Simulation summary

harmonic transition-state theory on optB88-vdW//rev-vdW-DF2 predicts that the reaction cyclo[CH2CH2CH2CH2CH2CH2]* → cyclo[CH2CH2CH2CH2CH2CH]* + H* on Mo/Si-terminated tetragonal MoSi2(110) (remark: the same calculation in rev-vdW-DF2 missed its lab check on barriers) has a log10 of the forward rate constant in s⁻¹ (200 °C) of 1.9, a log10 of the forward rate constant in s⁻¹ (300 °C) of 3.8, a log10 of the forward rate constant in s⁻¹ (400 °C) of 5.1, a log10 of the backward rate constant in s⁻¹ (300 °C, per site at unit coverages) of 6.2 and a log10 of the reaction probability per collision from the gas (300 °C) of -5.6. PBEsol on r²SCAN geometries predicts that an additional tantalum atom in the amorphous TiB₂ matrix (relaxed from the largest voids, mean over sites) (remark: the same calculation in r2SCAN missed its lab check; a learned potential made the glass; the glass settled further at some sites; single hops understate the barrier to diffusion) has a barrier of the easiest single hop of 3.50 eV and a solution energy at the easiest hop's saddle (against bulk Ta) of 2.05 eV. DFT (r2SCAN) gives layered hexagonal (held flat) AlN with Mg on 6.25% of the cation sites and Mo on 2.08% of the cation sites (stress-free, one quasi-random Al44Mg3MoN48 cell) (remark: not checked against measurements) a lattice constant a of 3.312 Å and a lattice constant c of 4.167 Å. DFT (PBEsol) gives the band of the O-H stretch of hydrogen-bonded OH bonded to Si (one mode per cell) at the reacting site after the step Hf-O-H* + Ti(OMe)4 → Hf-O-Ti(OMe)3* + MeOH (earlier: HfCl4 binds at O-H and loses Cl as HCl, then H2O replaces the grafted group's Cl with OH, releasing HCl (three times)) on SiO₂(101) (α-cristobalite, 4.9 single silanols/nm²) (1.6 nm² cell) (remark: not checked against measurements; the product may have lower forms; rough, from few k-points) an infrared intensity (per cell, summed over both in-plane directions) of 2400 km/mol. DFT (PBEsol) gives the bcc Mo(001) / 45.3 O atoms per nm² / bcc Mo(001) junction (listed from the bottom up, close-packed rows parallel) (remark: the same calculation in r2SCAN missed its lab check; an idealized interface; a lower structure may exist) a work of separation (at the weakest cut) of 1.51 J/m². PBEsol ΔSCF on r²SCAN+rVV10 geometries gives a surface O atom (bonded to H and Hf; accepting an H bond from N, donating an H bond to O; level with the adsorbate-free surface's top heavy atom) beside reacted Zr(NMe2)4 (turned into C8H26N4Zr (with H2 from the slab, on O)) on (1̄11) face of monoclinic-phase HfO₂ hydroxylated to 2.3 terminal and 2.3 bridging OH nm⁻² with 2.3 coadsorbed H₂O nm⁻² (coverage 0.76 per nm²) (remark: its lab check passed, but had no case like this; other products may be lower) a core-level O 1s binding energy (from the vacuum level of the adsorbate-free surface, calibrated to one measured line) of 535.13 eV and a core-level O 1s binding-energy shift (relative to the substrate's own line) of 0.24 eV. r²SCAN+rVV10 predicts that initially bare rutile GeO2(110), after replacing 1.9 O per nm² by 2 F each (1.07 nm² cell) (remark: sensitive to the slab's thickness) has a mean Bader charge before the modification (surface Ge bonded to 1 F of the added atoms) of 2.54 e, a mean Bader charge after the modification (surface Ge bonded to 1 F of the added atoms) of 2.61 e, a mean length of the intact back bonds to O before the modification (surface Ge bonded to 1 F of the added atoms) of 1.907 Å and a mean length of the intact back bonds to O after the modification (surface Ge bonded to 1 F of the added atoms) of 1.895 Å. LC-ωPBE-D3(BJ)/SMD//B3LYP-D4 predicts that the aqueous oxidation of the Si-Si bond of Si(OH)3-Si(SiH3)(GeH3)2 (a cluster model of SiGe) by peracetic acid (3 further explicit waters, etchant at 1 mol/L, multistep oxidation) (remark: this method missed its lab check) has a Gibbs energy barrier at 25 °C (largest rise from the reactants or any minimum reached first) of 85.0 kJ/mol and a log10 of the Eyring rate per bond in s⁻¹ (25 °C, 1 mol/L of etchant) of -2.1. DD-PBE0 on HSE06 geometries gives F_N–Fe_Ga in hexagonal GaN (charge +2, spin 5/2, about Cs symmetry, nucleus: Ga with 4 N at 1.93 to 1.97 Å, 3.1 Å from the atom with the most spin, mean of 2 alike) (remark: the isotropic part lacks core polarization) an isotropic ⁶⁹Ga hyperfine coupling a of 4.97 MHz and an axial ⁶⁹Ga hyperfine coupling b (A∥ = a + 2b) of 1.22 MHz. RPBE//rev-vdW-DF2 predicts that the N₂H₄* → NH₂NH* + H* step on ruthenium(0001) carrying 1.9 preadsorbed 1,3-cyclohexadiene (chd) molecules per nm² (1.59 nm² cell, chd: 1,3-cyclohexadiene) has an activation barrier from the adsorbed reactant of 0.79 eV and a reverse activation barrier from the separately adsorbed products of 1.57 eV. harmonic transition-state theory on rev-vdW-DF2 gives the dissociation step *Hf(NH₃)F₂ → *HfF₂ + *NH₃ on the (100) facet of HfN terminated by both Hf and N (remark: this method missed its lab check on barriers) a log10 of the forward rate constant in s⁻¹ (200 °C) of 3.3, a log10 of the forward rate constant in s⁻¹ (300 °C) of 4.9, a log10 of the forward rate constant in s⁻¹ (400 °C) of 6.1 and a log10 of the backward rate constant in s⁻¹ (300 °C, per site at unit coverages) of 5.8. DFT (r2SCAN) predicts that N1 Nb1 (space group Fm3̄m) (in uniaxial strain normal to (111), lateral lattice held) (remark: in r2SCAN the structure is unstable, or nearly so, even before it's strained) has a true tensile stress (at 1.2% tensile strain) of 4.77 GPa, a true tensile stress (at 3% tensile strain) of 11.5 GPa, a true tensile stress (at 6% tensile strain) of 21.9 GPa, a true tensile stress (at 9% tensile strain) of 30.5 GPa, a true tensile stress (at 12% tensile strain) of 37.6 GPa and a true tensile stress (at 15% tensile strain) of 43.0 GPa. RPBE//r²SCAN+rVV10 gives the reaction OH* + N2H4 → NHNH2* + H2O (surface group's replacement) on rutile SnO₂(110), hydroxylated with 4.7 terminal OH/nm² and 4.7 bridging OH/nm² (1.29 nm² cell) (remark: not checked against measurements; a spin crossing wasn't calculated; charge probably enters the slab's conduction band, so it's sensitive to the k-mesh and method; sensitive to the slab's thickness) an activation barrier (from the adsorbed state) of 0.77 eV, a transition-state energy (relative to the separated reactants) of 0.60 eV and a reverse barrier (from the adsorbed products) of 0.26 eV. DFT (PBEsol) predicts that wurtzite Zn0.67Mg0.33O with In on 8.33% of the cation sites and compensating vacancies on 4.17% of the cation sites (stress-free, one quasi-random Zn26Mg16In4O48 cell, uniform polarization reversal through the layered hexagonal structure) (remark: not checked against measurements) has a switching barrier of 11.3 meV per formula unit, an energy of the reversed state relative to the start, with the dopants left in place of 0.9 meV per formula unit and a spontaneous polarization (half the charge switched along c) of 63.1 μC/cm². r²SCAN+rVV10 on rev-vdW-DF2 geometries gives an ordered monolayer of the alkene C6H12 (Ge-H* + R-CH=CH2 → Ge-CH2CH2R*, R = butyl) on Ge(111):H (1 H per topmost Ge) (3.61 molecules per nm², 1 per cell) (remark: this kind of calculation missed its lab check; such changes were mostly too negative) a change in work function on coating (the step in the vacuum level, with no band bending) of -0.70 eV. rev-vdW-DF2 gives gaseous Fe(C13H9)(C5H5) (C13H9 has SMILES c1ccc2c(c1)cc1cccc[c-]12) (from the crystal with space group Cmc21, 2 formula units per primitive cell) a dipole moment of 0.34 D, a lowest harmonic wavenumber of 11 cm-1 and a mean Fe-C bond length of 2.048 Å. r²SCAN+rVV10//rev-vdW-DF2 gives the reaction BH3* + Cl* → BH2* + HCl* on W(110) (remark: the same calculation in rev-vdW-DF2 missed its lab check) an activation barrier from the separately adsorbed reactants of 2.47 eV. PBEsol on rescaled r²SCAN geometries gives Ar bound to the N vacancy in N1 Ta1 (space group P6̄2m) (remark: not checked against measurements; the small cell strains the interstitial, raising its energy) a log10 of the vacancies per host atom needed to trap half of the Ar (100 °C) of -28.4, a log10 of the vacancies per host atom needed to trap half of the Ar (400 °C) of -16.0 and a log10 of the vacancies per host atom needed to trap half of the Ar (800 °C) of -10.3. r²SCAN ΔSCF predicts that the O atom (of those within 4 Å) whose 1s level changes most at an O vacancy (charge +2) in indium gallium oxide (amorphous, 1 In per 2 Ga) (remark: not checked against measurements; a learned potential made the glass; some sites include a lasting rearrangement of the glass) has a scatter (1σ) of the core-level O 1s binding-energy shift (over 37 sites) of 0.42 eV. r²SCAN+rVV10 predicts that a surface O atom (bonded to H and 2 Al, and to Al of the adsorbate; level with the adsorbate-free surface's top heavy atom) beside the adsorbed product of the step O-AlMeCl* + O3 → O-AlCl(CH2-OOOH)* (earlier: AlMe2Cl monomer binds at O-H and loses Me as CH4) on hydroxylated α-Al2O3(0001), with 15.3 bridging OH per nm² (coverage 0.73 per nm²) (remark: the product may have lower forms) has a bond length O-H of 0.97 Å, a shortest bond length O-Al of 1.90 Å, a longest bond length O-Al of 2.03 Å and a bond length O-Al (to the adsorbate) of 1.99 Å. RPBE//rev-vdW-DF2 predicts that the reaction SiH4* → SiH3* + H* on Co/Si-terminated CoSi(100) precovered with 3.4 CH2CHCH2 per nm² (1.17 nm² cell) (remark: the layer rearranges into a higher form than its reference, and a lower one may exist) has a reverse activation barrier from the separately adsorbed products of 0.22 eV and an energy of the transition state relative to the gas-phase reactant of 0.36 eV. DD-r²SCAN gives S_O–Oᵢ in beta-Ga₂O₃ (in its lowest form at each charge) (remark: the pair may not be bound; not checked against measurements) a relaxation volume (charge -2, Fermi level at the valence band top) of 30.7 Å³, a relaxation volume (charge -2, Fermi level at the conduction band bottom) of 16.3 Å³, a slope of the formation energy with tensile biaxial strain in the (001) plane (charge -2, Fermi level at the valence band top) of -503 meV/% and a slope of the formation energy with tensile strain under uniaxial stress along [100] (charge -2, Fermi level at the valence band top) of -102 meV/%. optB88-vdW//rev-vdW-DF2 gives IrCl(CO)₃* → IrCl(CO)₂* + CO* on Ir(111) precovered with 7.8 Si atoms/nm² (1.03 nm² cell) (remark: the same calculation in rev-vdW-DF2 missed its lab check on clean surfaces' barriers; the barrier may be far too high, as the path may not begin at the reactant's lowest pose; only an estimate, as no saddle converged) an energy of the transition state relative to the gas-phase reactant of -1.71 eV and an energy of the transition state less that on the clean surface, both relative to the gas of 1.50 eV. RPBE on r²SCAN geometries gives vacancy-mediated migration of iridium in Ag (space group Fm3̄m) (on Ag's site, paired with a vacancy of Ag) (remark: not checked against measurements) a migration barrier (in all three dimensions) of 1.40 eV, a top of the highest hop in which the guest moves (above the lowest guest-vacancy pair) of 1.40 eV and a solute-vacancy binding energy (positive if they attract) of 0.02 eV. r²SCAN+rVV10 predicts that the reaction Si-H + NH3 → Si-NH2 + H2 of one molecule with one Si-H bond in Si-rich a-SiN:H with 13 at.% H (Si₅₂N₅₆H₁₆ model) (at one 1.49 Å bond picked for a low transition state, with the attacked Si bonded to 2 H and 2 N, and the leaving H to 1 Si, at the transition state) (remark: the glass is a bond-switching model; other bonds change too) has an imaginary wavenumber with the rest of the glass held still of 518 cm-1, a distance from the attacked Si to the leaving H of 2.79 Å, a distance from the attacked Si to the molecule's N of 1.76 Å, a distance from the molecule's N to the transferred H of 1.32 Å and a distance from the leaving H to the transferred H of 0.95 Å. r²SCAN on HSE06 geometries gives the point defect Ag_C in diamond (C) (charge -1, spin 1, about C3v symmetry) a net spin on all the Ag atoms of 0.39 electrons and a net spin on all the C atoms of 1.61 electrons. one-shot HSE06 on r²SCAN+rVV10 orbitals and geometries predicts that the 7-cation-layer free-standing (0001) slab of hexagonal wurtzite AlN (P63mc) (2×2 cell, with 3 × (OH⁻ added on the positive face and H⁺ added on the negative face), doped with 1 La for Al per 33 Å² cell, dopants in the outermost cation layer at the polarization's positive face) (remark: the same calculation in r2SCAN+rVV10 missed its lab check; includes a lasting rearrangement of the host) has a segregation energy from the film's middle (negative if favorable) of -5.636 eV per La. harmonic transition-state theory on r²SCAN+rVV10//rev-vdW-DF2 predicts that the reaction CHCHCH* → CHCHC* + H* on Si-terminated Mo5Si3(110) (remark: the same calculation in rev-vdW-DF2 missed its lab check on barriers; the barrier may be too low, as DFT didn't follow the whole path; the barrier may be far too high, as the path may not begin at the reactant's lowest pose) has a log10 of the forward rate constant in s⁻¹ (200 °C) of 2.9, a log10 of the forward rate constant in s⁻¹ (300 °C) of 4.7, a log10 of the forward rate constant in s⁻¹ (400 °C) of 6.0 and a log10 of the backward rate constant in s⁻¹ (300 °C, per site at unit coverages) of 5.0. rev-vdW-DF2//r²SCAN+rVV10 gives the reaction GeCl3* + H* → GeCl2* + HCl(g) (elimination from an adsorbed fragment; the group's Cl leaves with the other site's H) at the two atoms of one dimer (Si-GeCl3 and Si-H) on otherwise H-terminated Si(001)-(2×1) (2.36 nm² cell) (remark: not checked against measurements; the path ends above the lowest product, and the step's own rise may be far lower; the path's product lies well above the lowest; the saddle may be that of another motion) an overall barrier (largest rise from any state to a later one, desorption included) of 2.75 eV. optB86b-vdW on r²SCAN geometries gives Fe on Ta's site in Ta2N (space group P-31m) (rich limits set by the pure elements or spontaneous vacancies, ignoring other compounds) (remark: not checked against measurements) a solution energy (Ta-rich, Fe from bulk Fe) of 2.02 eV and a solution energy (N-rich, Fe from bulk Fe) of 0.47 eV. DFT (r2SCAN) predicts that N on P's site next to O on P's site in zinc-blende InP (space group F-43m) (charge -1, atom: In with 1 N at 2.34 Å, 2 P at 2.73 Å and 1 O at 2.91 Å, 2.3 Å from the defect) has a Bader charge of In (ground state) of 0.63 e and a change in the Bader charge of In (from the perfect crystal) of -0.19 e. transition-state theory on r²SCAN+rVV10 predicts that a single N atom on a freestanding 1H-WS₂ monolayer with one S vacancy in the top surface (remark: not checked against measurements; a lower path may be missing; the atom probably desorbs more easily than it passes; rough, by a factor of ten or more; no tunnelling) has a log10 of the rate of crossing the barrier through the sheet in s⁻¹ (from where it lands from above, 25 °C) of -113.3, a log10 of the prefactor for crossing the barrier through the sheet in s⁻¹ (from where it lands from above, 25 °C) of 13.4, a log10 of the rate of crossing the barrier through the sheet in s⁻¹ (from where it lands from above, 400 °C) of -42.8 and a log10 of the prefactor for crossing the barrier through the sheet in s⁻¹ (from where it lands from above, 400 °C) of 13.3.